Within r²SCAN+U, Ti3NbO8 in C2/m, No. 12 is found to have a mean Bader basin volume (Ti) of 7.2 Å³, a mean Bader basin volume (Nb) of 8.9 Å³ and a mean Bader basin volume (O) of 12.5 Å³. Within DFT-r2SCAN, full-Heusler Co2ZrSn is found to have a log moment slope with log volume of 1.19 and a hydrostatic bulk modulus of 161 GPa. Within DFT-r2SCAN, Au4Zn3Ga in I4/mmm, No. 139 is found to have a reflectance (450 nm) of 71 %, a reflectance (550 nm) of 72 %, a reflectance (633 nm) of 74 % and a reflectance (650 nm) of 75 %. Within r²SCAN+rVV10, HgUCl4 in C2/c, No. 15 is found to have an electron mass (at 4° from the normal to the bc plane) of 29 m_e and an electron mass (at 4° from c) of 40 m_e. Within r²SCAN+rVV10, BaSr2MnSe4 in Cmcm, No. 63 is found to have a mean electron mass of 0.70 m_e. Within DFT-r2SCAN, Zr5Ru4Ir in P4/mmm is found to have an electrons per atom (filled shells, Zr 4d) of 2.9, a band centre from the Fermi level (filled shells, Zr 4d) of -3.19 eV, an electrons per atom (filled shells, Ru 4d) of 7.4, a band centre from the Fermi level (filled shells, Ru 4d) of -2.95 eV, an electrons per atom (filled shells, Ir 5d) of 8.0 and a band centre from the Fermi level (filled shells, Ir 5d) of -3.65 eV. Within DFT-r2SCAN, Mg5Ag2 in Ibam, No. 72 is found to have an energy of formation of -0.11 eV/atom. Within r²SCAN+SOC, Ba2Pa2O7 in Imma, No. 74 is found to have a valence spin splitting of 0.00 meV, a valence spin splitting coefficient α of 0.00 eV Å, a conduction spin splitting of 0.00 meV and a conduction spin splitting coefficient α of 0.00 eV Å. Na3MnCr2S6 in C2/m, No. 12 was studied in DFT-r2SCAN, where its field gradient Vzz (Mn) equals -3.66 ×10²¹ V/m², its field gradient's asymmetry (Mn) equals 0.21, its quadrupole coupling size (Mn) equals 29.2 MHz, its highest NQR line (Mn) equals 8.68 MHz, its field gradient Vzz (Cr) equals 1.39 ×10²¹ V/m² and its field gradient's asymmetry (Cr) equals 0.56. Within DFT-r2SCAN, Rh4Zn2GaSi in P4/mmm, No. 123 is found to have a mean Bader basin volume (Rh) of 15.8 Å³, a mean Bader basin volume (Zn) of 9.8 Å³, a mean Bader basin volume (Ga) of 10.9 Å³ and a mean Bader basin volume (Si) of 10.6 Å³. ZnCrSnF6 in Cc was studied in r²SCAN+U, where its quadrupole coupling size (Cr) equals 3.88 MHz, its highest NQR line (Cr) equals 1.99 MHz, its field gradient Vzz (Sn) equals -17.5 ×10²¹ V/m² and its field gradient's asymmetry (Sn) equals 0.06. Within DFT-r2SCAN, Be4H7F in Pmn21, No. 31 is found to have an electron mass (along c) of 0.30 m_e, an electron mass (along b) of 3.6 m_e and an electron mass (along a) of 7.6 m_e. Within DFT-r2SCAN, Nb4CoAs in P4/mcc is found to have an elastic constant (C11) of 333 GPa, an elastic constant (C12) of 122 GPa, an elastic constant (C13) of 132 GPa, an elastic constant (C33) of 338 GPa, an elastic constant (C44) of 102 GPa and an elastic constant (C66) of 106 GPa. Rb2NpO2Br4 in C2/m, No. 12 was studied in r²SCAN+U, where its energy of formation equals -2.10 eV/atom. Within r²SCAN+rVV10, VSBr in P21/m, No. 11 is found to have a site moments (V) of 1.72 μB and a site moments (S) of -0.09 μB. Within r²SCAN+U+rVV10, NiSbO2Cl in P21/m, No. 11 is found to have a hole density of states mass of 1.8 m_e, an effective density of valence states at 300 K of 6e+19 per cm³ and a distance to the next valence band of its spin of 0.19 eV.